Formula & Symmetry & Case & Theory & Remark & Result & experiment \\
\hline
rhombohedral In₈GaSn₆ intermetallic & No. 148 & - & hybrid DFT (HSE06) & - & near-Fermi-level density of states (DOS, window half-width ≈ 0.4 eV) 0.403 states/eV per atom & - \\
monoclinic Cu₂HgS₃SeSi & No. 8 & - & DFT (PBEsol) & - & hole effective mass (harmonic mean over directions) 0.414 m₀; VRH shear modulus G 28.76 GPa; Young's modulus (Voigt–Reuss–Hill average) 77.08 GPa; ν (Hill average) 0.340; longitudinal sound velocity v_l (polycrystalline) 4.586 km/s & - \\
tetragonal Ag₅Al₄ intermetallic & No. 139 & (110) face, 12.3 Å thick film & DFT (PBEsol) & - & calculated electronic band gap 0.00 eV & - \\
tetragonal Cl₂F₂RbSc & No. 123 & - & DFT (LDA) & - & elastic stiffness coefficient c44 16.16 GPa; ν (Hill average) 0.283; longitudinal sound velocity v_l (polycrystalline) 5.423 km/s; polycrystalline shear wave velocity 2.985 km/s; Debye temperature from elastic wave velocities 354.8 K & - \\
tetragonal Fe₂GeLa₂Si & No. 99 & Fe_Ge (q = 0), 24-atom simulation cell & HISS & - & spin polarization ratio near the Fermi energy -33.54 %; largest single-site spin moment (m_max) 3.162 μ_B & - \\
tetragonal calcium lanthanum copper oxide (CaLa₂Cu₂O₆) & No. 139 & (101) face, 7.4 Å thick film & HSEsol & - & work function Φ 4.64 eV & - \\
Fr2LiAlF6 & P-3m1 & neutral F interstitial, 30-atom cell & hybrid DFT (HSE06) & - & calculated widest DOS gap near the Fermi level E_F 6.291 eV; calculated E_gap (HOMO-LUMO) 2.013 eV; total magnetic moment per cell 1 μ_B; largest single-site spin moment (m_max) 0.718 μ_B & - \\
Zr2N2O & C2/m & - & DD-r2SCANH & - & calculated widest DOS gap near the Fermi level E_F 3.029 eV; calculated E_gap (HOMO-LUMO) 3.029 eV & - \\
Pd2CuSn4 & R-3m & (10-11) surface, 11.0 Å film & hybrid DFT (HSE06) & doubtful: it includes the strain energy of another functional's geometry & γ_surf 0.69 J/m^2 & - \\
monoclinic hafnium selenide (Hf₂Se₃) & No. 11 & (010) face, 11.0 Å thick film & DFT (PBEsol) & doubtful & near-Fermi-level density of states (DOS, window half-width ≈ 0.2 eV) 0.431 states/eV per atom & - \\
alpha-CTa₂ & - & - & hybrid DFT (HSE06) & - & calculated electronic band gap 0.00 eV & band gap 0 eV (a metal, no gap) \\
monoclinic C₂IKN₂ & No. 12 & - & PET-MAD-S 1.6 (machine-learned potential) & - & mean atomic volume 25.4 Å^3/atom & - \\
triclinic indium gallium phosphide (In₆GaP₇) & No. 1 & S_P (site 2 of 4), substitution level 1/14 & r2SCAN+rVV10 & doubtful & energy of substitution 0.19 eV & - \\
orthorhombic titanium palladium silicide (TiPdSi) & No. 62 & Ag_Pd, substitution level 1/8 & DFT (r2SCAN) & - & lattice constant a 6.346 angstrom; unit-cell parameter b 3.779 angstrom; c-axis length 7.413 angstrom; mean dopant–neighbour distance over the 12 closest atoms 2.777 angstrom; relative variation of the volume per atom 0.789 % & - \\
AgCrP2S6 & P2/c & sheet, 2 layers & PBEsol+DMFT & not the ground state & maximum dynamically screened moment of a d shell in the paramagnetic state 3.144 μ_B; highest instantaneous on-site magnetic moment of the d electrons 3.350 μ_B & - \\
cubic IrPtCuAl intermetallic & No. 216 & - & DFT (r2SCAN) & doubtful & near-Fermi-level density of states (DOS, window half-width ≈ 0.4 eV) 0.374 states/eV per atom & - \\
trigonal Zn₂Al₃ intermetallic & No. 164 & (0001) face, 11.5 Å thick film & rMS-RPBEl & - & near-Fermi-level density of states (DOS, window half-width ≈ 0.2 eV) 0.435 states/eV per atom & - \\
trigonal AsBaSb (112̄0) & No. 156 & 7.2 Å thick film & PET-OMAD-S (machine-learned potential) & doubtful & γ_surf 0.34 J/m^2 & - \\
SiSbSe3 & R-3 & - & HSE06+D3 & - & electron band mass 0.18 m₀ & - \\
trigonal CdCl₆SbTl (112̄0) & No. 149 & 6.8 Å thick film & TASK & - & conduction band minimum below the vacuum level 2.88 eV & - \\
orthorhombic Ba₂CuZn₃Sn₄ intermetallic & No. 21 & Ge_Sn (site 1 of 3), substitution level 1/12 & DFT (PBEsol) & - & energy of substitution 0.22 eV & - \\
rhombohedral magnesium yttrium hafnium oxide (MgY₂HfO₆) & No. 146 & Mg_Hf (q = 0), 40-atom simulation cell & DFT (LDA) & - & total magnetic moment per cell 1.999 μ_B; largest single-site spin moment (m_max) 0.180 μ_B & - \\
tetragonal GeO₈TiZr₂ & No. 82 & Sb_Ge, substitution level 1/4 & DFT (LDA) & - & calculated widest DOS gap near the Fermi level E_F 2.378 eV; calculated E_gap (HOMO-LUMO) 0.026 eV & - \\
monoclinic barium hafnium zirconium phosphide (Ba₃HfZr₂P₆) & No. 12 & - & DFT (r2SCAN) & - & near-Fermi-level density of states (DOS, window half-width ≈ 0.4 eV) 0.158 states/eV per atom; VRH shear modulus G 47.56 GPa; Young's modulus (Voigt–Reuss–Hill average) 118.0 GPa; enthalpy of mixing ΔH_mix from the R3̄m end members BaZrP₂ and BaHfP₂ 0.422 meV/atom; ν (Hill average) 0.240; longitudinal sound velocity v_l (polycrystalline) 5.104 km/s & - \\
CsAuTe2Se & C2/c & (001) surface, 11.4 Å film & DFT (LDA) & - & conduction band minimum below the vacuum level 3.92 eV & - \\
rhombohedral platinum gallium silicide (Pt₆Ga₈Si) & No. 148 & V_Ga (q = 0) (11-fold site), 30-atom simulation cell & HSEsol & - & near-Fermi-level density of states (DOS, window half-width ≈ 0.4 eV) 0.192 states/eV per atom & - \\
orthorhombic titanium aluminum carbide (Ti₃AlC) & No. 63 & V_Al (q = 0), 30-atom simulation cell & DFT (r2SCAN) & - & average outward displacement of the defect's nearest neighbors 0.005 angstrom; largest displacement magnitude among host-lattice atoms 0.058 angstrom & - \\
cubic CaPtPdIn intermetallic & No. 216 & (110) face, 4.7 Å thick film & DFT (PBEsol) & - & work function Φ 3.12 eV & - \\
orthorhombic HRbS (100) & No. 63 & 12.2 Å thick film & MS1 & doubtful: it includes the strain energy of another functional's geometry & γ_surf 0.16 J/m^2 & - \\
monoclinic cesium potassium osmium oxide (Cs₂K₂OsO₄) & No. 12 & (010) face, 6.4 Å thick film & hybrid DFT (HSE06) & - & magnetic moment 0.22 μB per atom & - \\
cubic ScIrCoSn intermetallic & No. 216 & (110) face, 8.9 Å thick film & r2SCAN+rVV10 & - & magnetic moment 0.29 μB per atom & - \\
tetragonal Y₅Ru₄Ni intermetallic & No. 123 & (110) face, 7.1 Å thick film & DFT (r2SCAN) & - & work function Φ 3.79 eV & - \\